First-principles data

crystal & symmetry & case & method & remark & result \\
\hline
2H-vanadium(IV) telluride & P6$_{3}$/mmc & - & r²SCAN & - & largest spin moment on one atom 1.232 μB \\
Y$_{2}$C$_{3}$N$_{6}$ & R$\bar{3}$c & (0001)-plane biaxial strain: +1.2% & GGA-PBEsol & - & energy relative to the unstrained cell 1.134 meV/atom; mean in-plane stress, positive in tension 1.124 GPa \\
NbMo5 & Cmmm & - & AM05 & - & density of states within about 0.2 eV of the Fermi level 0.535 states/eV per atom \\
Ca$_{3}$Fe$_{2}$O$_{5}$I$_{2}$ & I4/mmm & - & GGA-PBEsol & doubtful: two programs disagree under PBEsol & density of states within about 0.4 eV of the Fermi level 0.412 states/eV per atom \\
Y2Co5P2 & P4/mmm & +1.5% biaxial strain in the (001) plane & r²SCAN & - & net magnetic moment 0.24 μB/atom \\
Zr$_{2}$CoPtCu$_{2}$In$_{2}$ & P$\bar{4}$m2 & - & GGA-PBEsol & - & lowest optical phonon at the zone centre (negative if imaginary) 49.38 cm⁻¹ \\
elemental fluorine (F) & R$\bar{3}$m & under an applied pressure of 4 GPa & rVV10 & doubtful: two programs disagree under rVV10 & volume 11.4 Å³/atom \\
Ti2N2O & P-3m1 & - & DFT-LDA & doubtful: the gap is so narrow that the bands may be inverted & hole mass (harmonic mean over directions) 0.237 m_e \\
Zr$_{2}$Hf$_{2}$S$_{7}$Se & Cm & - & PET-OMat-S+D3(BJ) (machine-learned potential) & - & volume 22.6 Å³/atom \\
Zr$_{5}$Cd$_{2}$C$_{3}$ & R$\bar{3}$m & - & optB86b-vdW & doubtful: it includes the strain energy of another functional's geometry & formation energy -0.71 eV/atom \\
Fe5Si & P-62m & +1% biaxial strain in the (0001) plane & r²SCAN & doubtful & volume 11.9 Å³/atom \\
Al5Ga3As6Sb2 & Cm & - & HSE & - & theoretical band gap 1.07 eV \\